First-principles data

When a Sb atom (in HIOSb; bonded to O and I, and to O of the surface) of the adsorbed product of the step O-SbI2* + H2O → O-SbI(OH)* + HI (earlier: SbI3 binds at O-H and loses I as HI) on hydroxylated α-cristobalite SiO2(101) (single silanols, 4.9 OH/nm²) (adsorbate coverage of 0.61 per nm²) is calculated with r²SCAN ΔSCF on r²SCAN+rVV10 geometries (remark: not checked against measurements; the product may have lower forms; less sure, as electrons probably drifted into a level that the hole pulls down), the Sb 3d5/2 BE shift from Sb with 3 bonded I neighbors in SbI3 vapor is 0.23 eV and the final-state relaxation contribution to the Sb 3d5/2 chemical shift from antimony bonded to 3 iodine atoms in the free SbI3 molecule is 0.04 eV.